Calculated properties

1. MgO<sub>2</sub>Sn [P4mm, No. 99]: PBE0+D3(BJ) theoretical E<sub>g</sub>^dir 3.538 eV
2. CdMgO<sub>3</sub>Zn [Cm, No. 8], +1.5% (001) biaxial strain: LDA theoretical E<sub>g</sub>^dir 0.671 eV
3. ordered Ga<sub>0.5</sub>Al<sub>0.5</sub>N [P3m1, No. 156], -3% (0001) biaxial strain, out-of-plane dimension fixed: HSE06@PBE theoretical E<sub>g</sub>^dir 4.166 eV
4. CuAu-I ordered In<sub>0.5</sub>Ga<sub>0.5</sub>As [P-4m2, No. 115]: HSE03 theoretical E<sub>g</sub>^dir 0.554 eV [measured: In0.5Ga0.5As (alloy, F-43m): band gap = 0.72 eV (polycrystal, 300 K, direct, n = 5e16 to 2.5e18 cm-3, photoconductivity)]
5. Ba<sub>3</sub>O<sub>9</sub>SnTi<sub>2</sub> [P4/mmm, No. 123], uniaxial strain ∥ [001]: +1.6%, transverse dimensions constant: PBE theoretical E<sub>g</sub>^dir 1.939 eV
6. HfZr3O8 [Pmmm]: GW (G₀W₀@PBE) theoretical E<sub>g</sub>^dir 4.819 eV
7. Li2BiNbO6 [R3], +2% biaxial strain in the (10-10) plane: PBE theoretical E<sub>g</sub>^dir 1.350 eV
8. SnTe<sub>2</sub>Zn [P-6m2, No. 187]: rev-vdW-DF2 (remark: doubtful) theoretical E<sub>g</sub>^dir 0.232 eV
9. KNbO<sub>6</sub>SrZr [F-43m, No. 216]: LDA theoretical E<sub>g</sub>^dir 2.257 eV
10. 1T-Se<sub>2</sub>Sn [P-3m1, No. 164], +1.8% shear deformation between [1-100] and [0001]: rev-vdW-DF2 theoretical E<sub>g</sub>^dir 0.686 eV [measured: unstrained Se2Sn (CdI2 type (C6), P-3m1): smallest direct gap = 1.62 eV (direct transition, optical absorption)]
11. S [P3<sub>2</sub>21, No. 154]: LDA theoretical E<sub>g</sub>^dir 1.924 eV
12. LiI [Fm-3m]: GW (G₀W₀@PBE) theoretical E<sub>g</sub>^dir 6.292 eV [measured: band gap = 6.1 eV (NaCl structure)]
13. La2TaSbO8 [Cm]: vdW-DF-cx theoretical E<sub>g</sub>^dir 3.486 eV
14. AlB<sub>3</sub>N<sub>4</sub> [Pmm2, No. 25]: HSE06@PBE theoretical E<sub>g</sub>^dir 4.404 eV
15. GeSSe, 2D sheet, cell parameters taken from SnSSe: PBEsol theoretical E<sub>g</sub>^dir 0.725 eV
16. Pb3SnS2Se2 [Pmmm]: HSEsol theoretical E<sub>g</sub>^dir 0.243 eV